First-principles data

* C1 In1 N1 Si1 (space group P3m1): M06-HF computed band gap E_g 8.51 eV
* Se1 Te2 Zr3 (space group R32): LDA lowest zone-center optical phonon frequency (negative if imaginary) 114.1 cm⁻¹